{"formula": "sodium calcium lanthanum fluoride NaCaLaF₆", "sg": "#143", "case": "Hf-for-La substitution (HfLa), substitution level 1/6", "xc": "DFT-PBEsol", "substitution energy [eV]": 4.35}
{"formula": "2H-germanium", "case": "H on a lattice site (HGe), substitution level 1/48", "xc": "DFT-HSE06", "substitution energy [eV]": 2.60}
{"formula": "lanthanum manganese cobalt arsenide La₂MnCo₃As₄", "sg": "#115", "case": "P-for-As substitution (PAs) (site 2 of 3), substitution level 1/16", "xc": "MACE-MPA-0 (machine-learned potential)", "remark": "not the ground state", "substitution energy [eV]": -0.69}
{"formula": "Ge4Sb2Te7", "sg": "R-3m", "case": "Cl substituting for Te (site 4 of 4), 1 in 28", "xc": "PET-OMAD-S (machine-learned potential)", "remark": "doubtful: it includes the strain energy of another functional's geometry", "substitution energy [eV]": -0.46}
{"formula": "Nb3Si2", "sg": "P4/mbm", "case": "Re substituting for Si, 1 in 12", "xc": "r²SCAN+SOC", "substitution energy [eV]": 2.45}
{"formula": "CdI2-type SiS2", "sg": "P-3m1", "case": "Au substituting for Si, 1 in 9", "xc": "rev-vdW-DF2", "substitution energy [eV]": 2.50}
{"formula": "Ti₂IrPdCu₂Al₂", "sg": "#115", "case": "Li-for-Pd substitution (LiPd), substitution level 1/4", "xc": "DFT-PBEsol", "substitution energy [eV]": 1.87}
{"formula": "SnF3", "sg": "Fm-3m", "case": "Al substituting for Sn (site 2 of 2), 1 in 8", "xc": "DFT-r2SCAN", "remark": "doubtful: it includes the strain energy of another functional's geometry", "substitution energy [eV]": -3.38}
{"formula": "hP12-tungsten diboride", "case": "Cd-for-W substitution (CdW), substitution level 1/16", "xc": "DFT-HSE06", "substitution energy [eV]": 4.33}
{"formula": "ZrV4Mo", "sg": "F-43m", "case": "Nb substituting for V, 1 in 16", "xc": "MACE-MPA-0 (machine-learned potential)", "substitution energy [eV]": 0.63}
{"formula": "ScMoNi₆ intermetallic", "sg": "#25", "case": "Cr-for-Mo substitution (CrMo), substitution level 1/4", "xc": "DFT-PBEsol", "substitution energy [eV]": 0.64}
{"formula": "Ga3Al3N4P2", "sg": "P-4m2", "case": "Ge substituting for P, 1 in 8", "xc": "r²SCAN+D3(BJ)-ATM", "remark": "doubtful: the cell isn't fully relaxed", "substitution energy [eV]": 1.74}
{"formula": "HfGeSiN4", "sg": "Cm", "case": "Sn substituting for Hf (6-fold site), 1 in 4", "xc": "rev-vdW-DF2", "remark": "doubtful: it includes the strain energy of another functional's geometry", "substitution energy [eV]": 5.04}
{"formula": "Mo₃S₃Se₂Te", "sg": "#156", "case": "P-for-Te substitution (PTe), substitution level 1/4", "xc": "r²SCAN+D3(BJ)", "substitution energy [eV]": 0.04}
{"formula": "Cs₂TaSI₅", "sg": "#107", "case": "Br-for-S substitution (BrS), substitution level 1/4", "xc": "BEEF-vdW", "remark": "doubtful: it includes the strain energy of another functional's geometry", "substitution energy [eV]": -0.02}
{"formula": "Mg2Cd2S3Te", "sg": "P3m1", "case": "Se substituting for Te, 1 in 4", "xc": "BEEF-vdW", "substitution energy [eV]": -0.75}
{"formula": "thallium indium bromide TlInBr₃", "sg": "#146", "case": "Ga-for-Tl substitution (GaTl) (site 1 of 2), substitution level 1/6", "xc": "DFT-r2SCAN", "substitution energy [eV]": 1.07}
{"formula": "Sn₄S₆SeTe", "sg": "#156", "case": "Al-for-Sn substitution (AlSn) (site 4 of 4), substitution level 1/16", "xc": "rVV10", "remark": "doubtful", "substitution energy [eV]": -1.00}
{"formula": "MoNi₅ intermetallic", "sg": "#65", "case": "Pd-for-Ni substitution (PdNi) (site 3 of 3), substitution level 1/30", "xc": "DFT-HSE06", "substitution energy [eV]": -0.17}
{"formula": "rock-salt GaTe", "sg": "Fm-3m", "case": "Cd substituting for Ga, 1 in 16", "xc": "DFT-PBEsol", "substitution energy [eV]": -0.10}
{"formula": "molybdenum cadmium sulfide Mo₆CdS₈", "sg": "#148", "case": "Se-for-S substitution (SeS) (next to 1 Cd and 3 Mo), substitution level 1/16", "xc": "DFT-HSE06", "substitution energy [eV]": 0.50}
{"formula": "SnSi₁₀C", "sg": "#6", "case": "Ga-for-Si substitution (GaSi) (site 10 of 10), substitution level 1/40", "xc": "GAM", "remark": "doubtful: it includes the strain energy of another functional's geometry", "substitution energy [eV]": 0.83}
{"formula": "Hf3Sn2S5Se5", "sg": "P3m1", "case": "Ga substituting for Sn (site 2 of 2), 1 in 6", "xc": "PET-OMat-S (machine-learned potential)", "remark": "doubtful: it includes the strain energy of another functional's geometry", "substitution energy [eV]": 0.45}
{"formula": "ordered Si₀.₅Sn₀.₅", "sg": "#53", "case": "Ga-for-Sn substitution (GaSn), substitution level 1/16", "xc": "DFT-HSE06", "substitution energy [eV]": -0.37}
{"formula": "Sn₆S₂SeTe₃", "sg": "#12", "case": "P-for-Te substitution (PTe) (site 2 of 2), substitution level 1/9", "xc": "PET-MAD-S 1.6 (machine-learned potential)", "remark": "doubtful: the cells may differ in a second way, such as a distortion that only some of them made, so their differences needn't come from the stated change", "substitution energy [eV]": 0.53}
{"formula": "RuIn₂ intermetallic", "sg": "#123", "case": "Cd-for-In substitution (CdIn), substitution level 1/16", "xc": "vdW-DF3-opt2", "remark": "doubtful: it includes the strain energy of another functional's geometry", "substitution energy [eV]": 0.21}
{"formula": "tetradymite-type Bi₂Te₂Se", "case": "Si-for-Bi substitution (SiBi), substitution level 1/14", "xc": "rVV10", "substitution energy [eV]": 1.37}
{"formula": "1T-silicon ditelluride", "case": "Ir-for-Si substitution (IrSi), substitution level 1/9", "xc": "PET-MAD-S 1.6 (machine-learned potential)", "remark": "doubtful: it includes the strain energy of another functional's geometry", "substitution energy [eV]": -1.40}
{"formula": "CaIr₂Sn₂ intermetallic", "sg": "#67", "case": "Zr-for-Ca substitution (ZrCa), substitution level 1/6", "xc": "rev-vdW-DF2", "remark": "doubtful: it includes the strain energy of another functional's geometry", "substitution energy [eV]": 0.58}
{"formula": "WRh₃ intermetallic", "sg": "#194", "case": "In-for-Rh substitution (InRh), substitution level 1/18", "xc": "DFT-HSE06", "substitution energy [eV]": 1.05}
{"formula": "Au2Ag3", "sg": "I4/mmm", "case": "Li substituting for Ag (next to 8 Ag and 4 Au), 1 in 15", "xc": "SCAN+rVV10", "remark": "doubtful: it includes the strain energy of another functional's geometry", "substitution energy [eV]": -0.82}
{"formula": "ThSi2-type YSi2", "sg": "I41/amd", "case": "Ga substituting for Si, 1 in 36", "xc": "DFT-r2SCAN", "substitution energy [eV]": -0.42}